{"compound": "HgZnS2", "space_group": "R3m", "method": "r²SCAN", "density ρ [g/cm³]": 6.057, "mean NN distance [Å]": 2.402, "cell parameter a [Å]": 3.972, "unit-cell edge length c [Å]": 39.74, "avg. NN distance at the S site (4 neighbors) [Å]": 2.455}
{"compound": "ordered Zn0.75Mg0.25", "space_group": "#194", "method": "r²SCAN", "density ρ [g/cm³]": 5.869, "mean NN distance [Å]": 2.712, "cell parameter a [Å]": 5.761, "unit-cell edge length c [Å]": 4.341, "avg. NN distance at the Mg site (12 neighbors) [Å]": 2.831}
{"compound": "Cs2Rb2TlBr5", "space_group": "C2", "method": "GGA-PBEsol", "density ρ [g/cm³]": 4.142, "mean NN distance [Å]": 3.352, "cell parameter a [Å]": 15.43, "b [Å]": 6.974, "unit-cell edge length c [Å]": 10.93, "conventional unit cell angle β [°]": 134.8}
{"compound": "Rb3KGe2As4", "space_group": "#8", "method": "HSE", "density ρ [g/cm³]": 3.682, "mean NN distance [Å]": 2.891, "cell parameter a [Å]": 15.60, "b [Å]": 6.618, "unit-cell edge length c [Å]": 7.303, "conventional unit cell angle β [°]": 117.6}